First-principles data

formula, symmetry, case, method, remark, result
wurtzite CoO(0001) with 5.7 bridging OH per nm² (a model of cobalt's native oxide), -, "butanethiol adsorbed, 1.40 nm² cell, gas at 10 Pa", transition-state theory on optB88-vdW//r2SCAN+rVV10, not checked against measurements; includes a rearrangement of the surface; this method nearly closes the oxide's gap, "lg θeq for molecular adsorption at 250 °C, with no reactions considered -1.8"
gas-phase reaction Hf(tBu)(NMe2)3 → HfH(NMe2)3 + Me2C=CH2, -, -, ωB97M-V//PBE0-D3(BJ), not checked against measurements, "HTS − H_reactants at 298 K, single step 141.7 kJ mol⁻¹; activation Gibbs energy ΔG‡ at 298 K and 1 bar for a single step 143 kJ mol⁻¹; activation Gibbs energy ΔG‡ at 500 K and 1 bar for a single step 144 kJ mol⁻¹; activation Gibbs energy ΔG‡ at 700 K and 1 bar for a single step 144 kJ mol⁻¹"
gas-phase dissociative electron attachment e⁻ + Zn(iPr) → Zn + iPr⁻, -, -, ωB97M-V//ωB97X-D3(BJ), not checked against measurements, thermochemical threshold at 0 K 0.55 eV
atomic Cl adsorbed on Ru/Si-terminated CsCl-type RuSi(110), -, -, r2SCAN+rVV10//rev-vdW-DF2, the same calculation in rev-vdW-DF2 missed its lab check on binding energies, harmonic Gibbs free energy of adsorption at 10 Pa and 200 °C -2.11 eV; harmonic Gibbs free energy of adsorption at 10 Pa and 300 °C -1.92 eV; harmonic Gibbs free energy of adsorption at 10 Pa and 400 °C -1.72 eV
ferroelectric LiO₃Ta, -, Ga dopant on a Li site (Ga(Li)), hybrid DFT (HSE06), a further charge may be stable, max. stable charge state q 2 e; lower end of the stable charge-state range 0.00 e
N-for-O substitution in amorphous In-Ga oxide with 3 In to every 1 Ga, -, "charge +1, as N bonded to an O, with O bonded to Ga at 2.05 Å, In at 2.17 Å, In at 2.36 Å, and N bonded to In at 2.17 Å, In at 2.31 Å, In at 2.33 Å", DFT (r2SCAN), a learned potential made the glass, interatomic distance of the O–N bond 1.591 Å; largest harmonic vibrational wavenumber with only the defect atoms free to move 666 cm⁻¹; Bader effective charge of that O -0.96 e; Bader effective charge of that N -0.92 e
amorphous Al2O3 with 7.2 OH per nm², -, "surface O atom (bonded to H and Al, and to Ge of the adsorbate; 0.1 Å below the adsorbate-free surface's top heavy atom) beside intact adsorbed GeCl4, coverage 0.90 per nm²", r2SCAN ΔSCF on r2SCAN+rVV10 geometries, "its lab check passed, but had no case like this; one small patch, and a learned potential made the glass; the surface is metastable, as it has a lower form; a bond of the surface opens", binding energy Eb of the oxygen 1s level with respect to the vacuum level of the surface without adsorbates (calibrated to one measured line) 537.67 eV; O 1s chemical shift referenced to the substrate's own O 1s line 1.64 eV; O 1s BE shift from the substrate line (initial-state part only) 1.34 eV; ΔBE_final(O 1s) vs. substrate peak 0.30 eV
Al3Ir, P63/mmc, "Al vacancy, site of multiplicity 4 and symmetry 3m.", DFT (r2SCAN), "the crystal distorts easily, so it may depend on the cell", point-defect relaxation volume from a 144-site supercell calculation -3.3 Å3
ZnTe, F-43m, "Cu on Zn's site at the coherent twin boundary on (111), a rotation twin, charge -1", DFT (r2SCAN), -, "net atomic charge of Cu from Bader analysis, site nearest the fault plane 0.22 e; nearest-neighbour distance of Cu at the site closest to the fault plane 2.579 Å; net atomic charge of Cu from Bader analysis, far from the fault 0.22 e; distance between Cu and its closest neighboring atom, far from the fault 2.576 Å"
amorphous oxide of Ga and Zn in the atomic ratio 1:5, -, "Zn atom (bonded to 4 O; 2.74 Å from the defect) at an O vacancy (charge +2; the missing O was bonded to 1 Ga and 2 Zn; nearest metals Zn at 2.3 Å, Zn at 2.6 Å, Zn at 2.7 Å, Zn at 2.7 Å and Ga at 3.1 Å)", DFT (r2SCAN), such values missed their lab check; a learned potential made the glass; includes a lasting rearrangement of the glass, nuclear quadrupole coupling constant C_Q of ⁶⁷Zn 16.1 MHz; quadrupolar asymmetry parameter ηQ 0.85
isolated slab of 6 cation layers cut parallel to the (001) plane of β-Ga₂O₃ (space group C2/m), -, "indexed on a 12.2 × 3.0 × 5.8 Å cell, 2×1 cell, with 2 × (O replaced by NH) on each face per 37 Å² cell", r2SCAN+rVV10, not checked against measurements, "expansion (+) or contraction (−) of the 1–2 cation layer spacing relative to bulk (numbering starts at the outermost layer, both faces averaged) 4.9 %; expansion (+) or contraction (−) of the 2–3 cation layer spacing relative to bulk (numbering starts at the outermost layer, both faces averaged) -0.7 %; expansion (+) or contraction (−) of the 3–4 cation layer spacing relative to bulk (numbering starts at the outermost layer, both faces averaged) -0.1 %"
an isolated pair of neutral Cu and Sn atoms, -, "lowest electronic state found, spin-unrestricted", scalar-relativistic MP2, unlike r2SCAN's, difference between the numbers of majority- and minority-spin electrons at 1.6 Å 3